- In$_{2}$GeSe$_{2}$ in P-3m1, #164: r2SCAN+rVV10 mass density 5.42 g cm⁻³, energy relative to the most stable decomposition products 6 meV/atom, cohesive energy (E$_{coh}$) 3.47 eV/atom